Computed values

Ti2N2O (#36) by GGA-PBEsol → effective mass of electrons 0.93 m₀